Computed values

Task: estimate the hybrid DFT (HSE06) result for yttrium substituting for hafnium complexed with tungsten substituting for hafnium in m-HfO2 (charge 0, spin 1/2, about C1 symmetry, nucleus: O with 1 W at 1.96 Å, 1 Hf at 2.04 Å and 1 Y at 2.19 Å, 1.96 Å from the atom with the most spin).
Answer: ¹⁷O A_iso 1.79 MHz, electron–nuclear dipolar coupling constant T for ¹⁷O (A∥ = A_iso + 2T) -4.29 MHz, e²qQ/h for ¹⁷O -3.08 MHz, η 0.68, spin density integrated over the atom's Voronoi cell 0.027 electrons and local p-channel spin population (PAW-sphere projection) 0.005 electrons